cristobalite-like germanium(IV) selenide (I-42d, tetragonal), Ru replacing Ge (RuGe); r2SCAN+rVV10; nearest-neighbour Ru–Se distance, charge state +1: 2.31 angstrom; Ru displacement from the ideal lattice site, charge state +1: 0.02 angstrom; nearest-neighbour Ru–Se distance, charge state 0: 2.33 angstrom; Ru displacement from the ideal lattice site, charge state 0: 0.01 angstrom; nearest-neighbour Ru–Se distance, charge state -1: 2.34 angstrom; Ru displacement from the ideal lattice site, charge state -1: 0.23 angstrom